Formula	Space group	Case	Method	Remark	Result
W$_3$ZrO$_8$	#10	-	DFT (r2SCAN)	-	density of states within about 0.4 eV of the Fermi energy 0.370 states/eV per atom
TaMo$_3$S$_8$	#187	-1.5% biaxial strain parallel to (0001), zero out-of-plane strain	DFT (LDA)	-	density of states within about 0.4 eV of the Fermi energy 0.173 states/eV per atom
W$_3$NbS$_8$	#187	-	DFT (PBE)	doubtful	density of states within about 0.4 eV of the Fermi energy 0.185 states/eV per atom
Fe2Sn	Cmmm	-	r2SCAN+rVV10	-	density of states within about 0.4 eV of the Fermi energy 0.769 states/eV per atom; largest atomic spin magnetic moment 2.372 μ_B
ordered NiGe$_{0.25}$Si$_{0.75}$	#4	under 4 GPa pressure	DFT (PBEsol)	-	density of states within about 0.4 eV of the Fermi energy 0.272 states/eV per atom
Ruddlesden–Popper bilayer strontium ruthenate	#139	-3% [110] uniaxial strain	DFT (PBEsol)	-	density of states within about 0.4 eV of the Fermi energy 0.546 states/eV per atom; spin polarization near E$_F$ 1.79 %; uniaxial tensile stress (negative in compression) -3.427 GPa
TiZr$_2$Al	#166	-0.8% [11$\bar{2}$0] uniaxial strain	DFT (PBE)	-	density of states within about 0.4 eV of the Fermi energy 1.006 states/eV per atom; largest atomic spin magnetic moment 1.216 μ_B; energy difference ΔE with respect to the unstrained lattice 0.220 meV atom⁻¹; uniaxial tensile stress (negative in compression) -0.418 GPa
RuCo2Pd	P4/mmm	-	DFT (PBEsol)	doubtful	density of states within about 0.4 eV of the Fermi energy 1.559 states/eV per atom; largest atomic spin magnetic moment 1.341 μ_B